First-principles data

Crystal & Symmetry & System & Theory & Remark & Result \\
\hline
In$_8$PAs$_7$ & Pmm2, #25 & Se at the As position (site 5 of 5), substituted fraction x = 1/14 & DFT (PBEsol) & - & calculated occupied-unoccupied gap 0.000 eV \\
MgBi4O8 & P1 & As substituting for Bi (site 3 of 4), 1 in 8 & hybrid DFT (HSE06) & - & calculated occupied-unoccupied gap 2.085 eV \\
Ga$_2$GeO$_5$ & Pnnm, #58 & Be at the Ga position (6-fold site), substituted fraction x = 1/8 & HISS & - & calculated occupied-unoccupied gap 4.323 eV; total spin magnetic moment of the cell 1 μ_B; highest spin moment of any atom 0.766 μ_B \\
TiS$_3$ & P2$_1$/m, #11 & Ni at the S position (site 2 of 3), 8.33% Ni substitution & rVV10 & - & calculated occupied-unoccupied gap 0.000 eV \\
1T-TiS2 & P-3m1 & Sb substituting for Ti, 1 in 9 & optB88-vdW & - & calculated occupied-unoccupied gap 0.000 eV \\
Ga8P3As2Sb3 & P3m1 & - & DFT-LDA & - & calculated occupied-unoccupied gap 0.000 eV \\
kesterite Cu$_2$ZnSnS$_4$ & - & Rh at the Sn position, substituted fraction x = 1/4 & DSH & doubtful: the step to a band edge, which was taken from another method's bands, may not hold here & calculated occupied-unoccupied gap 0.000 eV \\
Cl4 F2 K2 Ru1 & C2/m & - & DFT (PBEsol) & - & calculated occupied-unoccupied gap 0.151 eV \\
PtPdTe$_2$Se$_2$ & P2$_1$/c, #14 & - & hybrid DFT (HSE06) & - & calculated occupied-unoccupied gap 0.000 eV \\
Al$_2$B$_6$N$_5$P$_3$ & P3m1, #156 & Se at the P position (site 1 of 3), 16.7% Se substitution & HSE12 & doubtful: the moment doesn't fit the electron count, so bands are partly filled on this k-mesh & calculated occupied-unoccupied gap 0.000 eV; total spin magnetic moment of the cell 1.16 μ_B; highest spin moment of any atom 0.373 μ_B \\
MnBiAsO$_5$ & P$\bar{1}$, #2 & Cr at the Mn position, substituted fraction x = 1/4 & hybrid DFT (HSE06) & - & calculated occupied-unoccupied gap 2.406 eV; total spin magnetic moment of the cell 1 μ_B; highest spin moment of any atom 4.392 μ_B \\
Ga$_2$Al$_2$N$_3$P & Cmm2, #35 & neutral P on the N site (site 2 of 2), 32-atom simulation cell & r2SCAN+D3(BJ) & - & calculated occupied-unoccupied gap 0.088 eV \\